According to r2SCAN+U+rVV10, C20H28MnNa2O26 (C2/m) has a volume per atom of 9.3 Å3/atom.
According to r2SCAN+rVV10, monoclinic MgH4S2Cl2 (C2/m) has an effective hole mass 29° away from the [10−1] direction of 0.66 m_0, an effective hole mass 10° away from the [101] direction of 1.1 m_0 and a b-axis hole mass m_h,b of 8.7 m_0.
According to r2SCAN+U, tetragonal SrCuSi4O10 (P4/ncc) has a strontium electric field gradient (V_zz) of -0.43 ×10²¹ V/m², an EFG asymmetry parameter η at the Sr site of 0.00, an absolute value of the nuclear quadrupole coupling constant of strontium of 3.19 MHz, a position of the highest-frequency peak in the strontium NQR spectrum of 0.531 MHz, a copper electric field gradient (V_zz) of -8.05 ×10²¹ V/m² and an EFG asymmetry parameter η at the Cu site of 0.00.
According to r²SCAN, tetragonal Y2Pt9Cu (P4/mmm) has an average QTAIM atomic volume of Y of 12.0 Å3, an average QTAIM atomic volume of Pt of 17.9 Å3 and an average QTAIM atomic volume of Cu of 10.2 Å3.
At the r²SCAN level, the 119Sn Mössbauer spectrum of ScRhSn (P-62m) shows a δ_IS (Sn, rel. to CaSnO3 or SnO2) of 1.63 mm/s, a Sn quadrupole splitting of -1.18 mm/s, a tin electric field gradient (V_zz) of 13.8 ×10²¹ V/m² and an EFG asymmetry parameter η at the Sn site of 0.43.
According to r²SCAN, monoclinic Na2IrH2F8 (C2/m) has a convex hull distance ΔE_hull of 0.0 meV atom⁻¹, a cohesion energy of 3.77 eV atom⁻¹, a volumetric mass density of 4.40 g cm⁻³, a formation energy with SOC of -2.167 eV atom⁻¹ and a cohesive energy including spin-orbit coupling of 3.72 eV atom⁻¹.
According to r2SCAN+rVV10, Ba2IrN (I-42d) has a hyperbolic spectral bandwidth Δ(ħω) of 0.00 eV and an interband ε_2 averaged over 800–2500 nm of 20.
According to r2SCAN+rVV10, monoclinic Tl2SbI5 (C2/m) has a n(Tl 6s) per atom summed over filled states of 2.0, a DOS-weighted average of E − E_VBM over occupied Tl 6s states of -4.60 eV, a n(Tl 6p) per atom summed over filled states of 0.9, a n(Sb 5s) per atom summed over filled states of 1.9, a DOS-weighted average of E − E_VBM over occupied Sb 5s states of -8.58 eV and a n(Sb 5p) per atom summed over filled states of 2.5.
According to r²SCAN, half-Heusler MgNiSb (F-43m) has an abs. cross section per particle volume (small sphere in water, 400–700 nm) of 14 μm²/μm³ and an abs. cross section per particle volume (small sphere in water, 700–1350 nm) of 15 μm²/μm³.
According to r²SCAN, Sc6ZrAl (Cmmm) has a slope of ln(magnetic moment) vs. ln(volume) of 1.86 and a K of 62.0 GPa.
According to r2SCAN+rVV10, Tl3YAc2Se6 (C2/m) has a Bader partial charge averaged over Tl sites of 0.56 e, a Bader partial charge averaged over Y sites of 1.96 e, a Bader partial charge averaged over Ac sites of 1.99 e and a Bader partial charge averaged over Se sites of -1.27 e.
At the r2SCAN+U level, NiCO3 (R-3c) shows a conduction-band effective mass parallel to the ab plane of 4.5 m_0 and an electron effective mass along [001] of 10 m_0.